First-principles data

Compound	Functional	Remark	Thermochemical threshold energy at 0 K [eV]
gas-phase dissociative electron attachment e⁻ + BCl2(SMe) → BCl(SMe) + Cl⁻	ωB97M-V//ωB97X-D3(BJ)	not checked against measurements	1.56